compound, symmetry, functional, theoretical density [g/cm³], mean nearest-neighbor separation [Å], cell length a [Å], lattice parameter c [Å], average distance from the Ru site to its 8 nearest neighbors [Å]
tetragonal Al4Ni2RuMn, P4/mmm, PBEsol, 6.409, 2.507, 4.104, 5.866, 2.554